Computed values

DFT (PBE) gives L12 Ni₃Pd a mean atomic volume of 12.3 A^3/atom.
DFT (PBE) gives the barium hafnium nitride BaHfN₂ (R3m) an electron band mass of 0.38 m_0.
rigid-ion Morse (force field) gives the barium zirconium titanium oxide Ba₃ZrTi₂O₉ (Pmm2) (+1.2% equibiaxial strain in (001)) (remark: doubtful) an E_strain of 3.643 meV atom⁻¹ and a mean in-plane stress σ∥ (positive = tensile) of 3.507 GPa.
DFT (LDA) predicts that CuFeV4O12 (P-1) (+1% uniaxial strain along [100], other dimensions held) has a ⟨dNN⟩ of 1.721 Å, a shortest center-to-vertex distance in the O coordination polyhedron of 1.640 Å and a maximum distance from O to its first-shell neighbors of 2.004 Å.
DFT (r2SCAN) predicts that SnCSi₂O₈ (P3m1) (remark: doubtful: it includes the strain energy of another functional's geometry) has an E_f of -1.97 eV atom⁻¹.
PET-OMat-S (machine-learned potential) predicts that the niobium tungsten chromium nitride NbWCr₂N₂ (P4/nmm) (P4/nmm site ordering, fraction of unlike pairs = 0%) has a mean atomic volume of 11.0 A^3/atom.
DFT (LDA) predicts that the Ag-In compound Ag₃In₄ (I4/mmm) has a cell parameter a of 3.079 Å, a length of lattice vector c of 29.35 Å, a theoretical density of 9.344 g/cm³ and a ⟨dNN⟩ of 2.960 Å.
PET-OMat-S (machine-learned potential) gives the indium gallium phosphide In₄GaP₅ (Imm2) (+3% [001] uniaxial strain) a mean atomic volume of 25.5 A^3/atom.
optB88-vdW predicts that the Co-Ag compound CoAg (P3m1) (-1.5% equibiaxial strain in (0001)) has a net magnetization of 0.81 μB/atom.
DFT (PBE) predicts that the cesium rubidium yttrium chloride Cs₂RbYCl₆ (Fm3̄m) (remark: without LO-TO splitting) has a top zone-centre optical mode of 273 1/cm.
DFT (PBEsol) predicts that Co2Ni3Si10 (I4/mmm) has a cell parameter a of 3.776 Å, a length of lattice vector c of 26.71 Å, a theoretical density of 5.013 g/cm³, a ⟨dNN⟩ of 2.300 Å, a shortest center-to-vertex distance in the Si coordination polyhedron of 2.291 Å and a maximum distance from Si to its first-shell neighbors of 2.707 Å.
Tersoff (force field) predicts that SiGe₇ (Amm2) (+1% [010] uniaxial strain) (remark: without LO-TO splitting) has a top zone-centre optical mode of 416 1/cm.